Ba4ScWReO12 [R3m] by r2SCAN meta-GGA => shear modulus 62 GPa, Young's modulus 157 GPa
LiLaEuCd [F-43m] by r2SCAN meta-GGA => largest atomic moment 6.98 μB, magnetisation 0.00 T, size of the spin polarisation at Fermi level 0.0 %, lead of parallel spins over the best other order -57 meV per magnetic atom